{"formula": "perovskite phase of KNbO3", "case": "(001) epilayer, biaxial strain -1%, SG Cm", "xc": "r2SCAN+rVV10", "remark": "not checked against measurements; functionals give different space groups", "mean bond length of K [Å]": 2.821, "shortest bond of K [Å]": 2.748, "effective coordination number of K": 11.8, "largest displacement of K from its ideal site [Å]": 0.11, "mean bond length of Nb [Å]": 1.966, "shortest bond of Nb [Å]": 1.863}
{"formula": "perovskite KTaO3", "case": "(001) film at +3% biaxial strain, space group Amm2", "xc": "r2SCAN+rVV10", "remark": "not checked against measurements", "mean bond length of K [Å]": 2.851, "shortest bond of K [Å]": 2.758, "effective coordination number of K": 11.8, "largest displacement of K from its ideal site [Å]": 0.12, "mean bond length of Ta [Å]": 1.978, "shortest bond of Ta [Å]": 1.906}